DFT results

| formula | symmetry | case | theory | remark | result |
|---|---|---|---|---|---|
| AsPTe3 | C2/m | atomically thin sheet, 1L nanosheet | optB86b-vdW | - | electron effective mass 0.12 electron masses |
| Hf4ZrNbN6 | P3m1 | Va(Hf)^{0} (site 4 of 4), 36-atom host supercell | DFT-PBE | - | density of states within about 0.4 eV of the Fermi level 0.274 states/eV per atom |
| TiCuAl2 | Imm2 | - | PET-OMat-S (machine-learned potential) | - | bulk modulus 103 GPa |
| LiSc2Ga2 | P4/mbm | - | DFT-PBE | - | lattice constant a 6.872 Å; lattice constant c 4.131 Å |
| NbSiAs | - | (100) film, about 10 Å thick, with Ge for the outermost As | DFT (LDA) | - | density of states within about 0.2 eV of the Fermi level 0.554 states/eV per atom |
| VTaGeSi3 | P4mm | - | revTPSS | - | density of states within about 0.4 eV of the Fermi level 0.353 states/eV per atom |
| Hf8C5 | R-3m | Va(C)^{0} (site 3 of 3), 26-atom host supercell | DFT-PBEsol | - | mean outward shift of the defect site's first shell of neighbours 0.052 Å; largest shift of a host atom 0.056 Å |
| ordered W0.5Mo0.5N | P-6m2 | Va(W)^{0}, 36-atom host supercell | LAK | - | density of states within about 0.4 eV of the Fermi level 0.456 states/eV per atom |
| Ti2PtAu | P4/mmm | - | DFT-PBEsol | - | volume 15.6 Å³ per atom |
| half-Heusler NiMnSb | - | Cu(Ni), doped with 25% copper | DFT (r2SCAN) | doubtful: the average over energy may be far from the value at the Fermi level itself, and can even change the other way | spin polarisation near the Fermi level 69.86 % |
| Cd5S3Se2 | R3m | (11-20) surface, 4.2 Å film | DFT-PBE | - | theoretical band gap 2.12 eV |
| monoclinic GaAlO3 | C2/m | - | MACE-MPA-0 (machine-learned potential) | - | volume 10.4 Å³ per atom |
| β-Ge3N4 | P63/m | neutral Ge vacancy, 28-atom cell, N-rich | DFT-PBEsol | - | formation energy 9.08 eV |
| LuYTa2O8 | P2 | - | DFT-PBE | - | lattice constant a 5.120 Å; lattice constant b 5.568 Å; lattice constant c 5.302 Å |
| ZnAl2 | P-3m1 | (10-10) surface, 14.5 Å slab | r2SCAN+D4 | - | work function 4.28 eV |
| In3NAsSb | P3m1 | - | DFT-PBE | - | density of states within about 0.2 eV of the Fermi level 0.192 states/eV per atom |